Computed values

crystal & symmetry & system & method & remark & result \\
\hline
Al(CH$_{3}$)$_{3}$ adsorbed on the Al-terminated Al$_{3}$Ti(110) surface pre-covered by 8.6 Br nm⁻² & - & 1.4 nm² cell & rev-vdW-DF2 & the surface itself rearranges; the layer rearranges into a lower form than its reference; an adsorbed state may be short-lived; it may split as it lands; the layer has a lower arrangement that the search missed; may include a further rebuilding of the surface & longest intra-adsorbate Al-C bond length 1.98 Å \\
amorphous In-Zn oxide (In:Zn = 1:5) & - & Zn atom (bonded to 4 O; 3.70 Å from the defect) at an O vacancy (charge 0; the missing O was bonded to 2 In and 2 Zn; nearest metals In at 1.2 Å, Zn at 2.0 Å, In at 2.5 Å, Zn at 2.7 Å and Zn at 3.6 Å) & r2SCAN & such values missed their lab check; a learned potential made the glass & C_Q(⁶⁷Zn) -22.8 MHz; quadrupolar asymmetry parameter η$_{Q}$ 0.10 \\
4H-carborundum & P6$_{3}$mc & K substituting for Si, 4H polytype, quasi-cubic (k) Si site, charge +1, 2 unpaired electrons, no free-carrier scattering, 1e20 defects/cm³, averaged over directions & PBEsol (partly with r2SCAN force constants) + T-matrix and Boltzmann transport & the same calculation in r2SCAN missed its lab check on dopants that give free carriers; the defect's scattering is probably a little low; leaves out scattering by the defect's spin or reorientation; from a small supercell, whose images affect the defect strongly & lattice thermal conductivity at 300 K with a boundary scattering length of 20 nm 22.1 W/m-K; lattice thermal conductivity at 300 K with a boundary scattering length of 100 nm 42.3 W/m-K; lattice thermal conductivity at 300 K with a boundary scattering length of 1000 nm 64.1 W/m-K \\
AlH(CH3)2 adsorbed on Al/Rh-terminated RhAl(110) precovered with 15.8 Al per nm² & - & 1.01 nm² cell & rev-vdW-DF2 & this method missed its lab check on clean surfaces; a bond is so stretched that an adsorbate may be little more than its pieces; the clean surface was searched harder than the layer & weakening of adsorption relative to the clean surface (positive if weaker) 0.94 eV \\